Simulation summary

orthorhombic K2PtSe2 (space group No. 71) by r²SCAN+rVV10 shifted to the HSE06 gap -> computed absorption edge offset above Eg 0.82 eV, E_onset (direct absorption, α = 10/μm) 3.11 eV, coefficient of direct absorption for 589 nm light 0.00 per μm, ideal solar cell efficiency for a 0.5 μm thick absorber with direct absorption only 5.7 %